Relaxed structures from a DFT study of these cases:
- a 2-atom Mg cluster on Ru(0001), with a quarter layer of O in hcp hollows (2×2)
- a single Mg adatom on Ru(0001), with a quarter layer of O in hcp hollows (2×2)
- a 3-atom Mg cluster on Ru(0001), with a quarter layer of O in hcp hollows (2×2)
- a 4-atom Mg cluster on Ru(0001), with a quarter layer of O in hcp hollows (2×2)
- a 5-atom Mg cluster on Ru(0001), with a quarter layer of O in hcp hollows (2×2)
- a 6-atom Mg cluster on Ru(0001), with a quarter layer of O in hcp hollows (2×2)

They can include metastable forms and reference structures, such as a clean host or a free molecule. Learned potentials proposed many of the starting structures, and made any amorphous part.

A slab (MgO4Ru64), relaxed in r2SCAN+rVV10 with the first 32 atoms held:
69
Lattice="10.788 0 0 -5.394 9.3427 0 0 0 26" pbc="T T F"
Ru -0.004 1.56 2
Ru 2.693 1.56 2
Ru 5.39 1.56 2
Ru 8.087 1.56 2
Ru -1.353 3.896 2
Ru 1.344 3.896 2
Ru 4.041 3.896 2
Ru 6.738 3.896 2
Ru -2.701 6.231 2
Ru -0.004 6.231 2
Ru 2.693 6.231 2
Ru 5.39 6.231 2
Ru -4.05 8.567 2
Ru -1.353 8.567 2
Ru 1.344 8.567 2
Ru 4.041 8.567 2
Ru 1.344 0.781 4.126
Ru 4.041 0.781 4.126
Ru 6.738 0.781 4.126
Ru 9.435 0.781 4.126
Ru -0.004 3.117 4.126
Ru 2.693 3.117 4.126
Ru 5.39 3.117 4.126
Ru 8.087 3.117 4.126
Ru -1.353 5.453 4.126
Ru 1.344 5.453 4.126
Ru 4.041 5.453 4.126
Ru 6.738 5.453 4.126
Ru -2.701 7.788 4.126
Ru -0.004 7.788 4.126
Ru 2.693 7.788 4.126
Ru 5.39 7.788 4.126
Ru -0.003 1.56 6.225
Ru 5.392 1.561 6.22
Ru -2.701 6.229 6.22
Ru 2.7 6.227 6.217
Ru -1.381 8.583 6.249
Ru 2.692 1.536 6.272
Ru 8.087 1.534 6.271
Ru -1.33 3.908 6.271
Ru 1.325 3.897 6.252
Ru 4.068 3.908 6.266
Ru 6.715 3.909 6.274
Ru -0.005 6.198 6.261
Ru 5.392 6.202 6.266
Ru -4.029 8.579 6.272
Ru 1.373 8.584 6.262
Ru 4.03 8.582 6.252
Ru 2.694 3.122 8.267
Ru 8.091 3.114 8.274
Ru -0.01 7.792 8.261
Ru 5.385 7.785 8.267
Ru 1.43 0.732 8.37
Ru 3.968 0.728 8.37
Ru 6.82 0.73 8.386
Ru 9.357 0.734 8.364
Ru -0.002 3.209 8.365
Ru 5.387 3.216 8.369
Ru -1.268 5.408 8.383
Ru 1.283 5.391 8.357
Ru 4.112 5.412 8.382
Ru 6.651 5.405 8.369
Ru -2.692 7.878 8.37
Ru 2.716 7.872 8.358
O -0.006 1.561 9.493
O 5.396 1.585 9.496
O -2.72 6.212 9.495
O 2.712 6.22 9.668
Mg 1.146 7.126 10.498

A slab (MgO4Ru64), relaxed in r2SCAN+rVV10 with the first 32 atoms held:
69
Lattice="10.788 0 0 -5.394 9.3427 0 0 0 26" pbc="T T F"
Ru -0.004 1.56 2
Ru 2.693 1.56 2
Ru 5.39 1.56 2
Ru 8.087 1.56 2
Ru -1.353 3.896 2
Ru 1.344 3.896 2
Ru 4.041 3.896 2
Ru 6.738 3.896 2
Ru -2.701 6.231 2
Ru -0.004 6.231 2
Ru 2.693 6.231 2
Ru 5.39 6.231 2
Ru -4.05 8.567 2
Ru -1.353 8.567 2
Ru 1.344 8.567 2
Ru 4.041 8.567 2
Ru 1.344 0.781 4.126
Ru 4.041 0.781 4.126
Ru 6.738 0.781 4.126
Ru 9.435 0.781 4.126
Ru -0.004 3.117 4.126
Ru 2.693 3.117 4.126
Ru 5.39 3.117 4.126
Ru 8.087 3.117 4.126
Ru -1.353 5.453 4.126
Ru 1.344 5.453 4.126
Ru 4.041 5.453 4.126
Ru 6.738 5.453 4.126
Ru -2.701 7.788 4.126
Ru -0.004 7.788 4.126
Ru 2.693 7.788 4.126
Ru 5.39 7.788 4.126
Ru 8.102 1.542 6.236
Ru -0.006 1.559 6.221
Ru 2.684 1.557 6.244
Ru 5.388 1.559 6.241
Ru 6.73 3.918 6.236
Ru -2.702 6.23 6.221
Ru 2.703 6.237 6.218
Ru -1.36 8.561 6.244
Ru -1.335 3.906 6.287
Ru 1.329 3.903 6.289
Ru 4.042 3.911 6.258
Ru -0.005 6.214 6.29
Ru 5.386 6.199 6.275
Ru -4.028 8.579 6.267
Ru 1.358 8.56 6.258
Ru 4.012 8.579 6.275
Ru 3.961 0.735 8.309
Ru 6.8 0.791 8.342
Ru 2.739 3.088 8.293
Ru 8.013 3.075 8.293
Ru 5.429 3.166 8.342
Ru -0.006 7.842 8.293
Ru 5.386 7.786 8.271
Ru 1.424 0.738 8.36
Ru 9.399 0.728 8.364
Ru 0.002 3.211 8.38
Ru -1.268 5.411 8.38
Ru 1.274 5.412 8.377
Ru 4.138 5.399 8.37
Ru 6.674 5.448 8.365
Ru -2.699 7.879 8.36
Ru 2.695 7.899 8.37
O 0.018 1.563 9.506
O -2.687 6.249 9.506
O 2.709 6.241 9.483
O 6.738 2.339 9.831
Mg 5.159 1.431 10.498

A slab (MgO4Ru64), relaxed in RPBE with the first 32 atoms held:
69
Lattice="10.788 0 0 -5.394 9.3427 0 0 0 26" pbc="T T F"
Ru -0.004 1.56 2
Ru 2.693 1.56 2
Ru 5.39 1.56 2
Ru 8.087 1.56 2
Ru -1.353 3.896 2
Ru 1.344 3.896 2
Ru 4.041 3.896 2
Ru 6.738 3.896 2
Ru -2.701 6.231 2
Ru -0.004 6.231 2
Ru 2.693 6.231 2
Ru 5.39 6.231 2
Ru -4.05 8.567 2
Ru -1.353 8.567 2
Ru 1.344 8.567 2
Ru 4.041 8.567 2
Ru 1.344 0.781 4.126
Ru 4.041 0.781 4.126
Ru 6.738 0.781 4.126
Ru 9.435 0.781 4.126
Ru -0.004 3.117 4.126
Ru 2.693 3.117 4.126
Ru 5.39 3.117 4.126
Ru 8.087 3.117 4.126
Ru -1.353 5.453 4.126
Ru 1.344 5.453 4.126
Ru 4.041 5.453 4.126
Ru 6.738 5.453 4.126
Ru -2.701 7.788 4.126
Ru -0.004 7.788 4.126
Ru 2.693 7.788 4.126
Ru 5.39 7.788 4.126
Ru 2.692 1.54 6.326
Ru 8.086 1.538 6.327
Ru -0.005 1.56 6.265
Ru 5.392 1.561 6.261
Ru -1.334 3.907 6.327
Ru 1.328 3.897 6.307
Ru 4.063 3.906 6.317
Ru 6.719 3.907 6.327
Ru -2.701 6.229 6.261
Ru -0.007 6.203 6.315
Ru 2.698 6.228 6.26
Ru 5.392 6.207 6.317
Ru -4.033 8.577 6.326
Ru -1.376 8.58 6.304
Ru 1.367 8.583 6.315
Ru 4.032 8.58 6.306
Ru 2.693 3.122 8.359
Ru 8.09 3.115 8.369
Ru -0.008 7.79 8.361
Ru 5.385 7.785 8.359
Ru 1.42 0.738 8.469
Ru 3.973 0.736 8.469
Ru 6.809 0.74 8.488
Ru 9.363 0.739 8.464
Ru -0.003 3.2 8.464
Ru 5.388 3.205 8.466
Ru -1.281 5.412 8.488
Ru 1.297 5.402 8.455
Ru 4.099 5.419 8.477
Ru 6.661 5.41 8.467
Ru -2.697 7.869 8.469
Ru 2.713 7.854 8.455
O -0.007 1.562 9.65
O 5.389 1.589 9.656
O -2.728 6.216 9.656
O 2.723 6.214 9.83
Mg 1.125 7.142 10.67

A slab (MgO4Ru64), relaxed in PBEsol with the first 32 atoms held:
69
Lattice="10.788 0 0 -5.394 9.3427 0 0 0 26" pbc="T T F"
Ru -0.004 1.56 2
Ru 2.693 1.56 2
Ru 5.39 1.56 2
Ru 8.087 1.56 2
Ru -1.353 3.896 2
Ru 1.344 3.896 2
Ru 4.041 3.896 2
Ru 6.738 3.896 2
Ru -2.701 6.231 2
Ru -0.004 6.231 2
Ru 2.693 6.231 2
Ru 5.39 6.231 2
Ru -4.05 8.567 2
Ru -1.353 8.567 2
Ru 1.344 8.567 2
Ru 4.041 8.567 2
Ru 1.344 0.781 4.126
Ru 4.041 0.781 4.126
Ru 6.738 0.781 4.126
Ru 9.435 0.781 4.126
Ru -0.004 3.117 4.126
Ru 2.693 3.117 4.126
Ru 5.39 3.117 4.126
Ru 8.087 3.117 4.126
Ru -1.353 5.453 4.126
Ru 1.344 5.453 4.126
Ru 4.041 5.453 4.126
Ru 6.738 5.453 4.126
Ru -2.701 7.788 4.126
Ru -0.004 7.788 4.126
Ru 2.693 7.788 4.126
Ru 5.39 7.788 4.126
Ru -0.005 1.56 6.219
Ru 5.392 1.561 6.216
Ru 1.327 3.897 6.247
Ru -2.701 6.229 6.216
Ru 2.698 6.228 6.212
Ru -1.38 8.583 6.245
Ru 4.031 8.582 6.247
Ru 2.692 1.538 6.263
Ru 8.086 1.534 6.265
Ru -1.331 3.909 6.264
Ru 4.066 3.907 6.259
Ru 6.717 3.908 6.265
Ru -0.006 6.198 6.255
Ru 5.392 6.204 6.259
Ru -4.031 8.578 6.263
Ru 1.372 8.585 6.255
Ru 2.694 3.122 8.258
Ru 8.091 3.114 8.265
Ru 1.288 5.394 8.346
Ru -0.01 7.791 8.252
Ru 5.386 7.785 8.258
Ru 2.716 7.865 8.345
Ru 1.423 0.736 8.354
Ru 3.969 0.733 8.354
Ru 6.813 0.738 8.373
Ru 9.36 0.736 8.352
Ru -0.003 3.204 8.352
Ru 5.388 3.209 8.354
Ru -1.277 5.409 8.372
Ru 4.105 5.415 8.364
Ru 6.658 5.407 8.354
Ru -2.696 7.875 8.354
O -0.006 1.56 9.479
O 5.388 1.584 9.482
O -2.722 6.219 9.482
O 2.715 6.218 9.642
Mg 1.136 7.134 10.491

A slab (Mg2O4Ru64), relaxed in r2SCAN+rVV10 with the first 32 atoms held:
70
Lattice="10.788 0 0 -5.394 9.3427 0 0 0 26" pbc="T T F"
Ru -0.004 1.56 2
Ru 2.693 1.56 2
Ru 5.39 1.56 2
Ru 8.087 1.56 2
Ru -1.353 3.896 2
Ru 1.344 3.896 2
Ru 4.041 3.896 2
Ru 6.738 3.896 2
Ru -2.701 6.231 2
Ru -0.004 6.231 2
Ru 2.693 6.231 2
Ru 5.39 6.231 2
Ru -4.05 8.567 2
Ru -1.353 8.567 2
Ru 1.344 8.567 2
Ru 4.041 8.567 2
Ru 1.344 0.781 4.126
Ru 4.041 0.781 4.126
Ru 6.738 0.781 4.126
Ru 9.435 0.781 4.126
Ru -0.004 3.117 4.126
Ru 2.693 3.117 4.126
Ru 5.39 3.117 4.126
Ru 8.087 3.117 4.126
Ru -1.353 5.453 4.126
Ru 1.344 5.453 4.126
Ru 4.041 5.453 4.126
Ru 6.738 5.453 4.126
Ru -2.701 7.788 4.126
Ru -0.004 7.788 4.126
Ru 2.693 7.788 4.126
Ru 5.39 7.788 4.126
Ru -0.006 1.55 6.214
Ru 5.391 1.55 6.214
Ru -1.34 3.915 6.239
Ru 6.725 3.915 6.239
Ru -2.701 6.236 6.229
Ru 2.693 6.23 6.226
Ru 2.693 1.529 6.264
Ru 8.086 1.528 6.255
Ru 1.325 3.911 6.257
Ru 4.06 3.911 6.258
Ru -0.003 6.205 6.274
Ru 5.387 6.205 6.274
Ru -4.025 8.577 6.263
Ru -1.378 8.577 6.262
Ru 1.37 8.581 6.268
Ru 4.015 8.58 6.268
Ru 8.087 3.111 8.247
Ru 2.693 3.106 8.328
Ru -0.042 3.186 8.323
Ru 5.427 3.186 8.324
Ru -0.005 7.793 8.269
Ru 5.391 7.793 8.269
Ru 1.403 0.734 8.372
Ru 3.983 0.734 8.371
Ru 6.809 0.744 8.382
Ru 9.366 0.745 8.382
Ru -1.276 5.406 8.367
Ru 1.263 5.404 8.388
Ru 4.123 5.404 8.388
Ru 6.662 5.406 8.367
Ru -2.701 7.894 8.372
Ru 2.693 7.893 8.372
O -2.701 6.244 9.489
O 2.693 6.269 9.496
O -0.029 1.546 9.668
O 5.416 1.545 9.668
Mg 4.152 2.745 10.592
Mg 1.229 2.752 10.592

A slab (Mg2O4Ru64), relaxed in r2SCAN+rVV10 with the first 32 atoms held:
70
Lattice="10.788 0 0 -5.394 9.3427 0 0 0 26" pbc="T T F"
Ru -0.004 1.56 2
Ru 2.693 1.56 2
Ru 5.39 1.56 2
Ru 8.087 1.56 2
Ru -1.353 3.896 2
Ru 1.344 3.896 2
Ru 4.041 3.896 2
Ru 6.738 3.896 2
Ru -2.701 6.231 2
Ru -0.004 6.231 2
Ru 2.693 6.231 2
Ru 5.39 6.231 2
Ru -4.05 8.567 2
Ru -1.353 8.567 2
Ru 1.344 8.567 2
Ru 4.041 8.567 2
Ru 1.344 0.781 4.126
Ru 4.041 0.781 4.126
Ru 6.738 0.781 4.126
Ru 9.435 0.781 4.126
Ru -0.004 3.117 4.126
Ru 2.693 3.117 4.126
Ru 5.39 3.117 4.126
Ru 8.087 3.117 4.126
Ru -1.353 5.453 4.126
Ru 1.344 5.453 4.126
Ru 4.041 5.453 4.126
Ru 6.738 5.453 4.126
Ru -2.701 7.788 4.126
Ru -0.004 7.788 4.126
Ru 2.693 7.788 4.126
Ru 5.39 7.788 4.126
Ru -0.008 1.543 6.2
Ru 5.392 1.542 6.2
Ru -1.343 3.924 6.238
Ru 1.341 3.898 6.247
Ru 4.045 3.898 6.247
Ru 6.729 3.923 6.238
Ru -2.701 6.234 6.219
Ru 8.086 1.525 6.259
Ru 2.693 1.551 6.28
Ru -0.009 6.215 6.26
Ru 2.692 6.227 6.257
Ru 5.394 6.216 6.26
Ru -4.032 8.577 6.275
Ru -1.37 8.577 6.276
Ru 1.359 8.584 6.258
Ru 4.027 8.584 6.259
Ru 8.087 3.111 8.256
Ru -0.055 3.154 8.28
Ru 5.441 3.155 8.28
Ru 1.31 5.457 8.317
Ru 4.075 5.457 8.317
Ru 0.043 7.77 8.287
Ru 2.693 7.794 8.313
Ru 5.343 7.771 8.287
Ru 1.412 0.729 8.38
Ru 3.973 0.728 8.38
Ru 6.809 0.751 8.388
Ru 9.365 0.751 8.389
Ru 2.692 3.149 8.373
Ru -1.273 5.405 8.367
Ru 6.658 5.405 8.367
Ru -2.701 7.882 8.379
O -2.702 6.237 9.488
O 0.014 1.554 9.659
O 5.371 1.554 9.659
Mg 0.864 3.095 10.619
O 2.692 3.089 10.647
Mg 4.52 3.094 10.619

A slab (Mg2O4Ru64), relaxed in RPBE with the first 32 atoms held:
70
Lattice="10.788 0 0 -5.394 9.3427 0 0 0 26" pbc="T T F"
Ru -0.004 1.56 2
Ru 2.693 1.56 2
Ru 5.39 1.56 2
Ru 8.087 1.56 2
Ru -1.353 3.896 2
Ru 1.344 3.896 2
Ru 4.041 3.896 2
Ru 6.738 3.896 2
Ru -2.701 6.231 2
Ru -0.004 6.231 2
Ru 2.693 6.231 2
Ru 5.39 6.231 2
Ru -4.05 8.567 2
Ru -1.353 8.567 2
Ru 1.344 8.567 2
Ru 4.041 8.567 2
Ru 1.344 0.781 4.126
Ru 4.041 0.781 4.126
Ru 6.738 0.781 4.126
Ru 9.435 0.781 4.126
Ru -0.004 3.117 4.126
Ru 2.693 3.117 4.126
Ru 5.39 3.117 4.126
Ru 8.087 3.117 4.126
Ru -1.353 5.453 4.126
Ru 1.344 5.453 4.126
Ru 4.041 5.453 4.126
Ru 6.738 5.453 4.126
Ru -2.701 7.788 4.126
Ru -0.004 7.788 4.126
Ru 2.693 7.788 4.126
Ru 5.39 7.788 4.126
Ru 2.693 1.536 6.315
Ru 8.087 1.533 6.305
Ru -0.006 1.551 6.256
Ru 5.391 1.551 6.256
Ru -1.341 3.913 6.293
Ru 1.33 3.91 6.312
Ru 4.056 3.91 6.312
Ru 6.727 3.912 6.293
Ru -2.701 6.235 6.269
Ru -0.002 6.209 6.327
Ru 2.693 6.23 6.265
Ru 5.387 6.209 6.327
Ru -4.029 8.576 6.313
Ru -1.374 8.576 6.313
Ru 1.366 8.577 6.317
Ru 4.02 8.577 6.317
Ru 8.087 3.113 8.337
Ru 2.693 3.109 8.418
Ru -0.037 3.173 8.419
Ru 5.422 3.173 8.42
Ru -0.005 7.794 8.359
Ru 5.391 7.794 8.359
Ru 1.389 0.743 8.468
Ru 3.997 0.743 8.468
Ru 6.794 0.751 8.474
Ru 9.38 0.751 8.474
Ru -1.284 5.413 8.465
Ru 1.27 5.412 8.49
Ru 4.115 5.412 8.49
Ru 6.67 5.413 8.465
Ru -2.701 7.885 8.467
Ru 2.693 7.883 8.465
O -2.701 6.247 9.645
O 2.693 6.278 9.656
O -0.042 1.541 9.836
O 5.428 1.541 9.836
Mg 1.241 2.774 10.76
Mg 4.141 2.768 10.76

A slab (Mg2O4Ru64), relaxed in PBEsol with the first 32 atoms held:
70
Lattice="10.788 0 0 -5.394 9.3427 0 0 0 26" pbc="T T F"
Ru -0.004 1.56 2
Ru 2.693 1.56 2
Ru 5.39 1.56 2
Ru 8.087 1.56 2
Ru -1.353 3.896 2
Ru 1.344 3.896 2
Ru 4.041 3.896 2
Ru 6.738 3.896 2
Ru -2.701 6.231 2
Ru -0.004 6.231 2
Ru 2.693 6.231 2
Ru 5.39 6.231 2
Ru -4.05 8.567 2
Ru -1.353 8.567 2
Ru 1.344 8.567 2
Ru 4.041 8.567 2
Ru 1.344 0.781 4.126
Ru 4.041 0.781 4.126
Ru 6.738 0.781 4.126
Ru 9.435 0.781 4.126
Ru -0.004 3.117 4.126
Ru 2.693 3.117 4.126
Ru 5.39 3.117 4.126
Ru 8.087 3.117 4.126
Ru -1.353 5.453 4.126
Ru 1.344 5.453 4.126
Ru 4.041 5.453 4.126
Ru 6.738 5.453 4.126
Ru -2.701 7.788 4.126
Ru -0.004 7.788 4.126
Ru 2.693 7.788 4.126
Ru 5.39 7.788 4.126
Ru -0.006 1.55 6.208
Ru 5.391 1.55 6.208
Ru 8.087 1.531 6.248
Ru -1.341 3.914 6.234
Ru 1.327 3.91 6.25
Ru 4.059 3.91 6.25
Ru 6.727 3.914 6.234
Ru -2.701 6.235 6.223
Ru 2.693 6.23 6.221
Ru 2.693 1.531 6.256
Ru -0.002 6.206 6.266
Ru 5.387 6.206 6.266
Ru -4.026 8.577 6.256
Ru -1.376 8.577 6.255
Ru 1.368 8.579 6.259
Ru 4.017 8.579 6.259
Ru 8.087 3.111 8.24
Ru 2.693 3.107 8.313
Ru -0.044 3.181 8.309
Ru 5.429 3.181 8.309
Ru -0.005 7.793 8.259
Ru 5.391 7.793 8.259
Ru 1.397 0.737 8.358
Ru 3.989 0.736 8.358
Ru 6.802 0.746 8.363
Ru 9.372 0.746 8.363
Ru -1.28 5.409 8.352
Ru 1.266 5.407 8.374
Ru 4.119 5.407 8.374
Ru 6.666 5.409 8.352
Ru -2.701 7.89 8.357
Ru 2.693 7.888 8.356
O -2.701 6.245 9.471
O 2.693 6.268 9.48
O -0.035 1.54 9.644
O 5.421 1.539 9.644
Mg 1.238 2.763 10.568
Mg 4.145 2.757 10.568

A slab (Mg3O4Ru64), relaxed in r2SCAN+rVV10 with the first 32 atoms held:
71
Lattice="10.788 0 0 -5.394 9.3427 0 0 0 26" pbc="T T F"
Ru -0.004 1.56 2
Ru 2.693 1.56 2
Ru 5.39 1.56 2
Ru 8.087 1.56 2
Ru -1.353 3.896 2
Ru 1.344 3.896 2
Ru 4.041 3.896 2
Ru 6.738 3.896 2
Ru -2.701 6.231 2
Ru -0.004 6.231 2
Ru 2.693 6.231 2
Ru 5.39 6.231 2
Ru -4.05 8.567 2
Ru -1.353 8.567 2
Ru 1.344 8.567 2
Ru 4.041 8.567 2
Ru 1.344 0.781 4.126
Ru 4.041 0.781 4.126
Ru 6.738 0.781 4.126
Ru 9.435 0.781 4.126
Ru -0.004 3.117 4.126
Ru 2.693 3.117 4.126
Ru 5.39 3.117 4.126
Ru 8.087 3.117 4.126
Ru -1.353 5.453 4.126
Ru 1.344 5.453 4.126
Ru 4.041 5.453 4.126
Ru 6.738 5.453 4.126
Ru -2.701 7.788 4.126
Ru -0.004 7.788 4.126
Ru 2.693 7.788 4.126
Ru 5.39 7.788 4.126
Ru -0.006 1.564 6.219
Ru 5.383 1.57 6.228
Ru -2.709 6.228 6.206
Ru 0.005 6.212 6.24
Ru 2.688 6.221 6.216
Ru -1.36 8.588 6.233
Ru 1.347 8.581 6.245
Ru 2.685 1.534 6.279
Ru 8.086 1.536 6.256
Ru -1.328 3.904 6.26
Ru 1.317 3.901 6.27
Ru 4.062 3.903 6.267
Ru 6.706 3.902 6.257
Ru 5.376 6.212 6.256
Ru -4.039 8.583 6.254
Ru 4.028 8.578 6.263
Ru -0.013 7.777 8.248
Ru 2.689 3.122 8.275
Ru 8.083 3.118 8.266
Ru -1.343 5.482 8.304
Ru 6.734 5.462 8.329
Ru -2.649 7.798 8.291
Ru 5.388 7.779 8.32
Ru 2.655 7.867 8.334
Ru 1.424 0.729 8.394
Ru 3.96 0.732 8.366
Ru 6.81 0.745 8.37
Ru 9.348 0.741 8.391
Ru -0.013 3.238 8.397
Ru 5.391 3.242 8.39
Ru 1.302 5.422 8.371
Ru 4.068 5.412 8.367
O 0.004 1.594 9.495
O 5.367 1.576 9.482
O 2.657 6.236 9.695
O -2.762 6.251 10.05
Mg 8.207 4.375 10.533
Mg 3.973 7.385 10.586
Mg -3.903 7.745 10.596

A slab (Mg3O4Ru64), relaxed in r2SCAN+rVV10 with the first 32 atoms held:
71
Lattice="10.788 0 0 -5.394 9.3427 0 0 0 26" pbc="T T F"
Ru -0.004 1.56 2
Ru 2.693 1.56 2
Ru 5.39 1.56 2
Ru 8.087 1.56 2
Ru -1.353 3.896 2
Ru 1.344 3.896 2
Ru 4.041 3.896 2
Ru 6.738 3.896 2
Ru -2.701 6.231 2
Ru -0.004 6.231 2
Ru 2.693 6.231 2
Ru 5.39 6.231 2
Ru -4.05 8.567 2
Ru -1.353 8.567 2
Ru 1.344 8.567 2
Ru 4.041 8.567 2
Ru 1.344 0.781 4.126
Ru 4.041 0.781 4.126
Ru 6.738 0.781 4.126
Ru 9.435 0.781 4.126
Ru -0.004 3.117 4.126
Ru 2.693 3.117 4.126
Ru 5.39 3.117 4.126
Ru 8.087 3.117 4.126
Ru -1.353 5.453 4.126
Ru 1.344 5.453 4.126
Ru 4.041 5.453 4.126
Ru 6.738 5.453 4.126
Ru -2.701 7.788 4.126
Ru -0.004 7.788 4.126
Ru 2.693 7.788 4.126
Ru 5.39 7.788 4.126
Ru -0.004 1.563 6.228
Ru 2.68 1.55 6.236
Ru 8.1 1.551 6.236
Ru -2.708 6.221 6.215
Ru 2.699 6.222 6.215
Ru -4.039 8.587 6.241
Ru -1.369 8.568 6.221
Ru 1.361 8.568 6.221
Ru 4.03 8.587 6.241
Ru 5.39 1.559 6.259
Ru -1.337 3.906 6.273
Ru 1.329 3.906 6.272
Ru 4.053 3.909 6.261
Ru 6.727 3.909 6.261
Ru -0.004 6.206 6.276
Ru 5.39 6.193 6.265
Ru 3.984 0.766 8.315
Ru 6.797 0.767 8.314
Ru 2.731 3.095 8.283
Ru 5.39 3.12 8.334
Ru 8.048 3.094 8.283
Ru -2.73 7.84 8.325
Ru -0.004 7.827 8.281
Ru 2.721 7.842 8.328
Ru 5.39 7.782 8.253
Ru 1.427 0.729 8.359
Ru 9.353 0.729 8.359
Ru -0.004 3.218 8.378
Ru -1.285 5.413 8.4
Ru 1.278 5.412 8.399
Ru 4.117 5.411 8.387
Ru 6.664 5.412 8.387
O -0.004 1.559 9.473
O -2.733 6.208 9.685
O 2.726 6.208 9.684
Mg 5.396 0.592 10.597
Mg -1.464 7.382 10.636
Mg 1.436 7.359 10.635
O -0.007 8.231 11.54

A slab (Mg3O4Ru64), relaxed in RPBE with the first 32 atoms held:
71
Lattice="10.788 0 0 -5.394 9.3427 0 0 0 26" pbc="T T F"
Ru -0.004 1.56 2
Ru 2.693 1.56 2
Ru 5.39 1.56 2
Ru 8.087 1.56 2
Ru -1.353 3.896 2
Ru 1.344 3.896 2
Ru 4.041 3.896 2
Ru 6.738 3.896 2
Ru -2.701 6.231 2
Ru -0.004 6.231 2
Ru 2.693 6.231 2
Ru 5.39 6.231 2
Ru -4.05 8.567 2
Ru -1.353 8.567 2
Ru 1.344 8.567 2
Ru 4.041 8.567 2
Ru 1.344 0.781 4.126
Ru 4.041 0.781 4.126
Ru 6.738 0.781 4.126
Ru 9.435 0.781 4.126
Ru -0.004 3.117 4.126
Ru 2.693 3.117 4.126
Ru 5.39 3.117 4.126
Ru 8.087 3.117 4.126
Ru -1.353 5.453 4.126
Ru 1.344 5.453 4.126
Ru 4.041 5.453 4.126
Ru 6.738 5.453 4.126
Ru -2.701 7.788 4.126
Ru -0.004 7.788 4.126
Ru 2.693 7.788 4.126
Ru 5.39 7.788 4.126
Ru 2.687 6.229 6.249
Ru 2.692 1.546 6.325
Ru 8.088 1.548 6.336
Ru -0.005 1.563 6.264
Ru 5.392 1.558 6.252
Ru -1.338 3.892 6.307
Ru 1.321 3.905 6.318
Ru 4.059 3.896 6.311
Ru 6.721 3.888 6.298
Ru -2.7 6.234 6.284
Ru 0.003 6.219 6.306
Ru 5.381 6.223 6.274
Ru -4.047 8.581 6.275
Ru -1.351 8.582 6.285
Ru 1.35 8.575 6.314
Ru 4.026 8.58 6.329
Ru 2.697 3.126 8.368
Ru 8.078 3.166 8.391
Ru -1.357 5.445 8.408
Ru 4.028 5.446 8.443
Ru 6.756 5.438 8.395
Ru -2.681 7.835 8.39
Ru -0.042 7.767 8.368
Ru 5.42 7.772 8.383
Ru 1.407 0.741 8.479
Ru 3.971 0.747 8.468
Ru 6.801 0.746 8.475
Ru 9.36 0.739 8.504
Ru -0.008 3.222 8.467
Ru 5.385 3.159 8.484
Ru 1.304 5.423 8.48
Ru 2.675 7.843 8.467
O 5.389 1.509 9.695
O -0.009 1.611 9.655
O 2.621 6.261 9.877
Mg -3.772 7.146 10.731
Mg 5.509 4.657 10.762
Mg 4.097 7.279 10.801
O 5.532 6.349 11.749

A slab (Mg3O4Ru64), relaxed in PBEsol with the first 32 atoms held:
71
Lattice="10.788 0 0 -5.394 9.3427 0 0 0 26" pbc="T T F"
Ru -0.004 1.56 2
Ru 2.693 1.56 2
Ru 5.39 1.56 2
Ru 8.087 1.56 2
Ru -1.353 3.896 2
Ru 1.344 3.896 2
Ru 4.041 3.896 2
Ru 6.738 3.896 2
Ru -2.701 6.231 2
Ru -0.004 6.231 2
Ru 2.693 6.231 2
Ru 5.39 6.231 2
Ru -4.05 8.567 2
Ru -1.353 8.567 2
Ru 1.344 8.567 2
Ru 4.041 8.567 2
Ru 1.344 0.781 4.126
Ru 4.041 0.781 4.126
Ru 6.738 0.781 4.126
Ru 9.435 0.781 4.126
Ru -0.004 3.117 4.126
Ru 2.693 3.117 4.126
Ru 5.39 3.117 4.126
Ru 8.087 3.117 4.126
Ru -1.353 5.453 4.126
Ru 1.344 5.453 4.126
Ru 4.041 5.453 4.126
Ru 6.738 5.453 4.126
Ru -2.701 7.788 4.126
Ru -0.004 7.788 4.126
Ru 2.693 7.788 4.126
Ru 5.39 7.788 4.126
Ru -0.004 1.562 6.214
Ru 5.386 1.568 6.223
Ru -2.705 6.225 6.199
Ru 0.005 6.213 6.235
Ru 2.69 6.221 6.21
Ru 5.378 6.212 6.247
Ru -4.038 8.582 6.245
Ru -1.356 8.587 6.229
Ru 1.348 8.58 6.241
Ru 2.688 1.535 6.271
Ru 8.088 1.534 6.25
Ru -1.327 3.903 6.251
Ru 1.32 3.9 6.262
Ru 4.062 3.901 6.259
Ru 6.708 3.903 6.251
Ru 4.029 8.578 6.256
Ru -0.012 7.777 8.241
Ru 2.69 3.122 8.266
Ru 8.084 3.12 8.255
Ru -1.343 5.477 8.296
Ru 6.735 5.464 8.316
Ru -2.647 7.793 8.277
Ru 5.39 7.779 8.303
Ru 2.657 7.856 8.321
Ru 1.421 0.733 8.382
Ru 3.968 0.735 8.353
Ru 6.808 0.746 8.357
Ru 9.354 0.743 8.377
Ru -0.01 3.227 8.378
Ru 5.391 3.232 8.375
Ru 1.309 5.424 8.354
Ru 4.062 5.413 8.353
O 0.002 1.592 9.482
O 5.371 1.574 9.468
O 2.655 6.229 9.675
O -2.76 6.272 9.989
Mg 8.16 4.377 10.518
Mg 4.007 7.372 10.562
Mg -3.889 7.806 10.572
